{"formula": "W2PtPd3", "sg": "Pmm2", "xc": "HISS", "theoretical band gap [eV]": 0.0}
{"formula": "K2MnCl4Br2", "sg": "I4/mmm", "case": "+1.2% biaxial strain in the (001) plane", "xc": "r2SCAN+SOC", "theoretical band gap [eV]": 0.7}
{"formula": "TiMoGeC3", "sg": "P3m1", "xc": "HSE06", "theoretical band gap [eV]": 0.0}
{"formula": "ordered SnS0.5Se0.5Te", "sg": "R3m", "xc": "HISS", "theoretical band gap [eV]": 0.0}
{"formula": "CsMgSb", "sg": "P4/nmm", "xc": "DD-r2SCANH", "theoretical band gap [eV]": 1.7}
{"formula": "HfPtSSe3", "sg": "P3m1", "xc": "LDA", "theoretical band gap [eV]": 0.2}
{"formula": "Ga2S2Se", "sg": "Cc", "case": "-1% biaxial strain in the (001) plane", "xc": "HSE06", "theoretical band gap [eV]": 2.8}
{"formula": "Ba3PtO4", "sg": "I4/mmm", "xc": "GW (G0W0@r2SCAN)", "theoretical band gap [eV]": 2.8}